| Crystal | Space group | Case | Functional | Remark | Theoretical band gap [eV] |
|---|---|---|---|---|---|
| ordered Ba0.5Sr0.5WO4 | No. 119 | (100) facet, 3.9 Å film | DFT (PBEsol) | - | 4.7 |
| Pt4Pd3 | No. 71 | (010) facet, 9.8 Å film | DFT-LDA | - | 0.0 |
| ZrTi2MoZn2 | No. 65 | - | N12 | - | 0.0 |
| GaAl2As3 | No. 36 | (100) facet, 12.0 Å film | hybrid DFT (HSE06) | - | 2.0 |
| CsKNaUCl6 | No. 216 | - | DFT (PBEsol) | doubtful | 0.3 |
| TiPtSi2 | Pmn21 | (010) surface, 11.1 Å film | r2SCAN+SOC | - | 0.0 |
| PtS2Cl2 | No. 12 | freestanding sheet, 1 layer | DFT-LDA | - | 0.6 |
| MgAgPdZn | Pmmm | - | HSEsol+SOC | doubtful: it relaxed to a cell whose proportions differ from the given one's by over 8% | 0.0 |
| CoSnPb | No. 127 | - | hybrid DFT (HSE06) | - | 0.0 |
| Mg2IrSi2 | No. 127 | (100) facet, 9.3 Å film | hybrid DFT (HSE06) | - | 0.0 |
| Ca3Zn | No. 62 | (100) facet, 7.9 Å film | DFT-LDA | - | 0.0 |
| ordered Ba0.5Sr0.5F | No. 166 | (11-20) facet, 6.6 Å film | HISS+SOC | - | 0.0 |
| Fe4Zn3 | - | (001)-cut slab, about 10 Å thick ({100} on the underlying cubic axes) | DFT (r2SCAN) | - | 0.0 |
| HfIrCoIn | No. 216 | (110) facet, 4.5 Å film | PBEsol+DMFT | - | 0.0 |
| Pt5Cu4 | No. 139 | (100) facet, 4.0 Å film | DFT-LDA | - | 0.0 |
| SbAuF6 | No. 71 | - | hybrid DFT (HSE06) | - | 1.3 |
| Mo2GaB | No. 194 | - | DFT (r2SCAN) | - | 0.0 |
| Y2GeCl2 | No. 166 | freestanding sheet, 1 layer | HSE12s | - | 0.5 |
| GaAlNP | No. 26 | (110) facet, 15.2 Å film | HISS | - | 2.2 |
| Co2Ge3O8 | No. 12 | (110) facet, 14.7 Å film | hybrid DFT (HSE06) | - | 3.4 |
| Ni7Al | I4/mmm | - | DFT (PBEsol) | - | 0.0 |
| BaCaAl4Se4Te4 | C222 | - | DFT-LDA | - | 1.9 |
| Ga2AlAsTe3 | No. 8 | (010) facet, 6.1 Å film | MS0 | - | 0.2 |
| AcCN2F | No. 11 | - | hybrid DFT (HSE06) | - | 4.7 |